Simulation summary

Crystal  Symmetry  System  Method  Remark  Result
clean Si(100)-p(2×2) with buckled dimers  -  band of the antisymmetric C-H stretch of CH3 bonded to C (mixed with the antisymmetric C-H stretch of CH3 bonded to N; 8 modes per cell) at the reacting site after the step Hf(NEtMe)4 → Hf(NEtMe)3* + NEtMe*, cell covering 1.2 square nanometres  DFT-PBEsol  the product may have lower forms  harmonic band position averaged over modes with intensities as weights 3014 cm-1
α-cristobalite SiO$_2$(101) surface with 4.9 single silanol groups per nm²  -  band of the symmetric C-H stretch of CH3 bonded to N (4 modes per cell) at the reacting site after the step O-H* + SiMe2(NMe2)2 → O-SiMe(NMe2)2* + CH4, cell covering 1.6 square nanometres  DFT-PBEsol  such values missed their lab check in r2SCAN+rVV10; the product may have lower forms  harmonic band position averaged over modes with intensities as weights 2890 cm-1
α-Al$_2$O$_3$  #167  hydrogen–silicon defect pair ($\mathrm{H_{i}}$–$\mathrm{Si_{Al}}$), charge 0, C1 symmetry, local vibrational mode: the highest of 3, mainly a stretch of Si-H  DFT-r2SCAN  the structure may be metastable in r2SCAN  harmonic vibrational frequency 2769 cm-1; harmonic frequency with the defect's H replaced by D 1990 cm-1; harmonic frequency with the defect's ²⁸Si replaced by ³⁰Si 2766 cm-1
beta-Si$_3$N$_4$  #176  carbon–carbon defect pair ($\mathrm{C_{Si}}$–$\mathrm{C_{N}}$), charge -3, C1 symmetry, local vibrational mode: the 2nd highest of 2 found about its light atoms, in a phonon gap  DFT-r2SCAN  its lab check passed, but had no case like this; further local modes may be missing; may lie within the host's longitudinal optical band  harmonic vibrational frequency 765 cm-1; harmonic LVM frequency ω of the doubly ¹³C-labeled defect (both ¹²C replaced) 753 cm-1